Simulation summary

LAK run on lead(II) metasilicate in Pm3̄m, neutral oxygen monovacancy, 40-atom cell, from the pure elements (remark: doubtful: it includes the strain energy of another functional's geometry) finished: energy of formation = 5.6 eV
PBE run on Sn₃Ge₃N₈ in R3, neutral nitrogen monovacancy (next to 3 Sn), 28-atom cell, from the pure elements finished: energy of formation = 0.5 eV
PBEsol run on In₃As₂Sb in P3m1, neutral arsenic on the antimony site, 24-atom cell, from the pure elements (remark: doubtful) finished: energy of formation = -0.3 eV
PBEsol run on Al₃B₅N₈ in Cm, neutral boron on the aluminum site (site 2 of 3), 32-atom cell, from the pure elements finished: energy of formation = -0.3 eV